Computed values

r2SCAN predicts that CN2Ta3 (Ima2) has a λ_ep of 0.325 and an electronic mean free path at T = 300 K of 8.946 nm. r2SCAN gives CuIr2Y2 (Immm) a λ_ep of 0.484 and an electronic mean free path at T = 300 K of 5.133 nm. r2SCAN predicts that InNTi3 (Pmmm) has a λ_ep of 0.422 and an electronic mean free path at T = 300 K of 3.337 nm. PBEsol gives BaCuInSn2 (Imm2) (lattice parameters set to BaPtInSn2 values) a λ_ep of 0.355 and an electronic mean free path at T = 300 K of 9.524 nm. r2SCAN gives GeRe (P2_13) (lattice parameters set to ReSi values) a λ_ep of 0.644 and an electronic mean free path at T = 300 K of 2.502 nm. r2SCAN predicts that IrMoTiW (F-43m) has a λ_ep of 0.759 and an electronic mean free path at T = 300 K of 2.631 nm. r2SCAN gives AgAl4 (C2/m) a λ_ep of 0.434 and an electronic mean free path at T = 300 K of 14.61 nm. PBEsol predicts that ordered Mo0.5W0.5 (Amm2) has a λ_ep of 0.340 and an electronic mean free path at T = 300 K of 14.65 nm. r2SCAN gives PdPtSi2 (Pmc2_1) a λ_ep of 0.410 and an electronic mean free path at T = 300 K of 8.089 nm. PBEsol predicts that AlGa3N2P2 (P3m1) (under uniaxial strain of -0.75% in the [11-20] direction) (remark: doubtful) has a λ_ep of 0.171 and an electronic mean free path at T = 300 K of 24.16 nm. PBEsol predicts that B4Mo3Ti (Pmm2) (lattice parameters set to TiNb3B4 values) has a λ_ep of 0.469 and an electronic mean free path at T = 300 K of 5.135 nm. r2SCAN gives fcc palladium (uniaxially strained by +3.6% along [110], zero transverse strain) a λ_ep of 0.434 and an electronic mean free path at T = 300 K of 6.844 nm. r2SCAN gives monoclinic tungsten diphosphide (shear strain of +1.8% between the [100] and [010] directions) a λ_ep of 0.372 and an electronic mean free path at T = 300 K of 5.609 nm. r2SCAN predicts that MoTi4 (C2/m) (remark: doubtful) has a λ_ep of 0.964 and an electronic mean free path at T = 300 K of 1.379 nm. PBEsol gives Zr3MoIn2C2 (P3m1) (remark: doubtful) a λ_ep of 0.177. r2SCAN predicts that Al7Ir (Cmmm) has a λ_ep of 0.477 and an electronic mean free path at T = 300 K of 8.982 nm. r2SCAN predicts that Mg2Rh6C (Fm-3m) has a λ_ep of 0.338 and an electronic mean free path at T = 300 K of 6.860 nm. r2SCAN predicts that LaZnAl (Ima2) (remark: doubtful) has a λ_ep of 0.239 and an electronic mean free path at T = 300 K of 8.248 nm. PBEsol gives Nb (Fd-3m) (remark: doubtful: two programs disagree under PBEsol) a λ_ep of 0.404. In experiments on Nb (Im-3m), the electron–phonon coupling constant is 0.93 (tunnelling, proximity junction data, zero normal-layer gap approximation). r2SCAN gives CNNbW (Pmma) a λ_ep of 0.237 and an electronic mean free path at T = 300 K of 12.82 nm. r2SCAN predicts that LaPd2Al (Pmmn) has a λ_ep of 0.339 and an electronic mean free path at T = 300 K of 7.388 nm. PBEsol gives WAl (Fd-3m) (remark: doubtful: two programs disagree under PBEsol) a λ_ep of 0.271. r2SCAN predicts that NbSi2Zr (P2_1/m) has a λ_ep of 0.449 and an electronic mean free path at T = 300 K of 5.779 nm. PBEsol predicts that TiSi (Cmcm) has a λ_ep of 0.137 and an electronic mean free path at T = 300 K of 16.46 nm.